First-principles data

| Crystal | Space group | System | Functional | Result |
|---|---|---|---|---|
| SnAuCs₂ | F4̄3m | ISPIN = 1 | r²SCAN | calculated density 4.60 g cm⁻³; crystal binding energy relative to isolated atoms 2.30 eV/atom |
| Co₈Fe₅Si₃ | Pm3̄m | - | r²SCAN | theoretical bandgap 0.00 eV |
| BaLa3PS4 | Cmc21 | - | PBE | theoretical bandgap 1.06 eV |
| Bi₂Ba₃TeO₉ | C2 | - | DD-r2SCANH with spin-orbit coupling | theoretical bandgap 2.35 eV |
| GeICl | P3m1 | - | HSE06 | theoretical bandgap 3.14 eV |
| Ti2Mn3Fe | P63/mmc | - | r²SCAN | V/N 13.2 Å³ per atom |
| Bi₃Ca₃K₂ | P6₃/mcm | - | PBE | V/N 36.8 Å³ per atom |
| Ir₂GdGe₂ | P4/nmm | - | r²SCAN | E_form -0.82 eV/atom |
| Mn₃OC₂N₄ | P3̄m1 | - | r²SCAN | calculated density 3.90 g cm⁻³; decomposition energy ΔEd (compound minus competing phases) 31 meV/atom; crystal binding energy relative to isolated atoms 5.30 eV/atom |
| Fe₂NI | Pna2₁ | - | r2SCAN+rVV10 | V/N 18.0 Å³ per atom |
| PdRhAs | Pnma | - | r²SCAN | decomposition energy ΔEd (compound minus competing phases) -33 meV/atom; DOS at the Fermi level 0.19 per eV per atom |
| Ga₂Zn₃Ti | P4/nmm | - | r²SCAN | E_form -0.24 eV/atom |